Within LAK on r2SCAN geometries, an In atom (neighbours O at 2.05, 2.09, 2.36 and 2.43 Å; H at 1.69 Å; nearest metal Ga at 3.12 Å; 1.69 Å from the defect) at an O vacancy holding two H (charge 0; as two H on metals; the missing O was bonded to 2 In and 1 Ga; nearest metals In at 2.0 Å, Ga at 2.0 Å, In at 2.9 Å, Ga at 3.6 Å and Ga at 3.9 Å) in non-crystalline InGaZnO4 (remark: such values missed their lab check, which had only other elements; a learned potential made the glass; includes a lasting rearrangement of the glass) is found to have a ¹¹⁵In quadrupolar coupling constant C_Q of -561 MHz and a η (EFG) of 0.53.
An In atom (with a share of the trapped electrons; neighbours O at 2.04, 2.18 and 2.19 Å; nearest metal Zn at 2.56 Å; 1.87 Å from the defect) at an O vacancy (charge 0; the missing O was bonded to 2 In and 2 Zn; nearest metals Zn at 1.8 Å, In at 1.9 Å, Zn at 2.2 Å, In at 2.5 Å and In at 2.9 Å) in amorphous indium gallium zinc oxide with an atomic ratio of In:Ga:Zn = 2:1:2 was studied in r2SCAN (remark: such values missed their lab check, which had only other elements; a learned potential made the glass; it may ionize in a larger cell), where its ¹¹⁵In quadrupolar coupling constant C_Q equals -307 MHz and its η (EFG) equals 0.49.
An In atom (bonded to 5 O; 3.80 Å from the defect) at an O vacancy (charge 0; the missing O was bonded to 1 In, 1 Ga and 2 Zn; nearest metals Ga at 1.6 Å, In at 1.7 Å, Zn at 2.4 Å, Zn at 2.5 Å and Zn at 3.5 Å) in amorphous indium gallium zinc oxide with an atomic ratio of In:Ga:Zn = 4:1:1 was studied in LAK on r2SCAN geometries (remark: such values missed their lab check, which had only other elements; a learned potential made the glass), where its ¹¹⁵In quadrupolar coupling constant C_Q equals 61 MHz.
An In atom (bonded to 5 O; 3.47 Å from the defect) at interstitial H (charge -1; as H on metal; nearest metals In at 1.9 Å, In at 1.9 Å, Zn at 2.7 Å, In at 3.2 Å and In at 3.3 Å) in amorphous indium gallium zinc oxide with an atomic ratio of In:Ga:Zn = 3:2:1 was studied in r2SCAN (remark: such values missed their lab check, which had only other elements; a learned potential made the glass; usually not the lowest form at this charge), where its ¹¹⁵In quadrupolar coupling constant C_Q equals -314 MHz and its η (EFG) equals 0.20.
An In atom (bonded to 6 O; 3.72 Å from the defect) at interstitial H (charge +1; as a hydroxyl; nearest metals Ga at 2.4 Å, In at 2.6 Å, In at 2.6 Å, Zn at 2.7 Å and In at 2.8 Å) in amorphous indium gallium zinc oxide with an atomic ratio of In:Ga:Zn = 3:1:2 was studied in LAK on r2SCAN geometries (remark: such values missed their lab check, which had only other elements; a learned potential made the glass), where its ¹¹⁵In quadrupolar coupling constant C_Q equals 259 MHz.
An In atom (bonded to 6 O; 3.70 Å from the defect) at an O vacancy (charge 0; the missing O was bonded to 3 In; nearest metals In at 1.5 Å, In at 1.8 Å, In at 3.0 Å, In at 3.6 Å and In at 3.7 Å) in amorphous In2O3 was studied in LAK on r2SCAN geometries (remark: such values missed their lab check, which had only other elements; a learned potential made the glass), where its ¹¹⁵In quadrupolar coupling constant C_Q equals 106 MHz.
Within r2SCAN, an In atom (bonded to 5 O; 2.91 Å from the defect) at interstitial H (charge -1; as a hydroxyl; nearest metals In at 2.6 Å, Ga at 2.7 Å, In at 2.8 Å, In at 2.9 Å and In at 2.9 Å) in amorphous indium gallium zinc oxide with an atomic ratio of In:Ga:Zn = 2:2:1 (remark: such values missed their lab check, which had only other elements; a learned potential made the glass; the structure isn't a minimum in HSE06; metals trap two of the electrons, and in HSE06 such forms are almost never as stable as charge +1; includes a lasting rearrangement of the glass; the sign means little, as η is near 1) is found to have a ¹¹⁵In quadrupolar coupling constant C_Q of 198 MHz and a η (EFG) of 0.94.
Within r2SCAN, an In atom (bonded to 6 O; 3.91 Å from the defect) at interstitial H (charge -1; as H on metal; nearest metals In at 1.8 Å, Ga at 2.6 Å, Zn at 2.7 Å, Zn at 2.7 Å and In at 2.7 Å) in amorphous indium gallium zinc oxide with an atomic ratio of In:Ga:Zn = 2:1:1 (remark: such values missed their lab check, which had only other elements; a learned potential made the glass; usually not the lowest form at this charge; includes a lasting rearrangement of the glass) is found to have a ¹¹⁵In quadrupolar coupling constant C_Q of -170 MHz and a η (EFG) of 0.22.
An In atom (bonded to 5 O; 2.63 Å from the defect) at interstitial H (charge -1; as a hydroxyl; nearest metals Zn at 2.6 Å, In at 2.6 Å, In at 2.7 Å, Ga at 3.0 Å and Ga at 3.1 Å) in amorphous In-Ga-Zn oxide (In:Ga:Zn = 1:3:2) was studied in r2SCAN (remark: such values missed their lab check, which had only other elements; a learned potential made the glass; metals trap two of the electrons, and in HSE06 such forms are almost never as stable as charge +1), where its ¹¹⁵In quadrupolar coupling constant C_Q equals -439 MHz and its η (EFG) equals 0.46.
Within r2SCAN, an In atom (bonded to 5 O; to 6 O without the defect; 3.89 Å from the defect) at an O vacancy holding one H (charge +1; as H on metal; the missing O was bonded to 4 In; nearest metals In at 2.1 Å, In at 2.2 Å, In at 2.6 Å, In at 3.0 Å and In at 3.5 Å) in amorphous In-Zn oxide (In:Zn = 2:1) (remark: such values missed their lab check, which had only other elements; a learned potential made the glass) is found to have a ¹¹⁵In quadrupolar coupling constant C_Q of 210 MHz and a η (EFG) of 0.80.
An In atom (bonded to 6 O; 3.91 Å from the defect) (the lower in coupling of 2 such) at an O vacancy holding two H (charge 0; as two H on metals; the missing O was bonded to 4 In and 1 Zn; nearest metals Zn at 1.7 Å, In at 2.4 Å, In at 2.6 Å, In at 2.7 Å and In at 2.7 Å) in non-crystalline In-Zn oxide of metal composition In:Zn = 5:1 was studied in HSE06 on r2SCAN geometries (remark: such values missed their lab check, which had only other elements; a learned potential made the glass), where its ¹¹⁵In quadrupolar coupling constant C_Q equals -249 MHz.
An In atom (bonded to 6 O; 3.74 Å from the defect) at an O vacancy (charge +2; the missing O was bonded to 3 Ga; nearest metals Ga at 2.0 Å, Ga at 2.1 Å, Ga at 2.2 Å, Zn at 2.7 Å and Zn at 3.1 Å) in amorphous indium gallium zinc oxide with an atomic ratio of In:Ga:Zn = 1:2:1 was studied in HSE06 on r2SCAN geometries (remark: such values missed their lab check, which had only other elements; a learned potential made the glass), where its ¹¹⁵In quadrupolar coupling constant C_Q equals 187 MHz.
Within LAK on r2SCAN geometries, an In atom (bonded to 5 O; 3.20 Å from the defect) at interstitial H (charge -1; as H on metal; nearest metals Ga at 1.6 Å, Ga at 2.0 Å, Ga at 2.8 Å, In at 3.2 Å and In at 3.2 Å) in amorphous In-Ga oxide (In:Ga = 1:1) (remark: such values missed their lab check, which had only other elements; a learned potential made the glass; usually not the lowest form at this charge) is found to have a ¹¹⁵In quadrupolar coupling constant C_Q of -252 MHz.
Within LAK on r2SCAN geometries, an In atom (bonded to 5 O; 2.84 Å from the defect) at interstitial H (charge +1; as a hydroxyl; nearest metals In at 2.7 Å, In at 2.7 Å, In at 2.8 Å, In at 2.8 Å and In at 2.9 Å) in amorphous indium gallium zinc oxide with an atomic ratio of In:Ga:Zn = 10:1:1 (remark: such values missed their lab check, which had only other elements; a learned potential made the glass) is found to have a ¹¹⁵In quadrupolar coupling constant C_Q of 191 MHz.
Within HSE06 on r2SCAN geometries, an In atom (bonded to 6 O; 3.35 Å from the defect) at interstitial H (charge -1; as a hydroxyl; nearest metals Zn at 2.4 Å, Zn at 2.4 Å, Ga at 3.1 Å, In at 3.4 Å and Ga at 3.4 Å) in amorphous In-Ga-Zn oxide (In:Ga:Zn = 1:1:4) (remark: such values missed their lab check, which had only other elements; a learned potential made the glass; metals trap two of the electrons, and in HSE06 such forms are almost never as stable as charge +1) is found to have a ¹¹⁵In quadrupolar coupling constant C_Q of -180 MHz.
An In atom (with a share of the trapped electrons; neighbours O at 2.19, 2.21, 2.22 and 2.33 Å; nearest metal In at 3.25 Å; 2.2 Å from the defect) at an O vacancy (charge 0; the missing O was bonded to 2 In and 1 Ga; nearest metals In at 2.2 Å, In at 2.3 Å, Ga at 2.9 Å, In at 3.0 Å and Zn at 3.4 Å) in amorphous indium gallium zinc oxide with an atomic ratio of In:Ga:Zn = 2:3:1 was studied in r2SCAN (remark: such values missed their lab check, which had only other elements; a learned potential made the glass; it may ionize in a larger cell), where its ¹¹⁵In quadrupolar coupling constant C_Q equals 98 MHz and its η (EFG) equals 0.41.
Within LAK on r2SCAN geometries, an In atom (bonded to 6 O at 2.10 to 2.56 Å) in amorphous In-Ga oxide (In:Ga = 2:1) (defect-free, quenched sample 2) (remark: such values missed their lab check, which had only other elements; a learned potential made the glass) is found to have a ¹¹⁵In quadrupolar coupling constant C_Q of 103 MHz.
Within HSE06 on r2SCAN geometries, an In atom (bonded to 7 O; to 6 O without the defect; 3.54 Å from the defect) at an O vacancy (charge +2; the missing O was bonded to 2 In and 1 Zn; nearest metals Zn at 2.0 Å, In at 2.4 Å, In at 2.5 Å, In at 3.4 Å and In at 3.5 Å) in amorphous indium gallium zinc oxide with an atomic ratio of In:Ga:Zn = 5:1:3 (remark: such values missed their lab check, which had only other elements; a learned potential made the glass) is found to have a ¹¹⁵In quadrupolar coupling constant C_Q of 152 MHz.
Within r2SCAN, an In atom (bonded to 5 O; to 6 O without the defect; 2.39 Å from the defect) at an O vacancy (charge 0; the missing O was bonded to 3 In and 1 Ga; nearest metals Ga at 1.6 Å, In at 1.8 Å, In at 2.4 Å, In at 2.7 Å and In at 3.4 Å) in amorphous indium gallium zinc oxide with an atomic ratio of In:Ga:Zn = 3:1:1 (remark: such values missed their lab check, which had only other elements; a learned potential made the glass) is found to have a ¹¹⁵In quadrupolar coupling constant C_Q of -131 MHz and a η (EFG) of 0.60.
Within HSE06 on r2SCAN geometries, an In atom (bonded to 6 O; 2.78 Å from the defect) at an O vacancy holding one H (charge +1; as H on metal; the missing O was bonded to 3 In and 1 Ga; nearest metals Ga at 1.8 Å, In at 2.3 Å, In at 2.4 Å, In at 2.8 Å and In at 3.7 Å) in non-crystalline In-Ga oxide of metal composition In:Ga = 3:1 (remark: such values missed their lab check, which had only other elements; a learned potential made the glass) is found to have a ¹¹⁵In quadrupolar coupling constant C_Q of -368 MHz.
Within HSE06 on r2SCAN geometries, an In atom (bonded to 6 O at 2.08 to 2.24 Å) in amorphous indium gallium zinc oxide with an atomic ratio of In:Ga:Zn = 5:1:6 (defect-free, quenched sample 3) (remark: such values missed their lab check, which had only other elements; a learned potential made the glass) is found to have a ¹¹⁵In quadrupolar coupling constant C_Q of -90 MHz.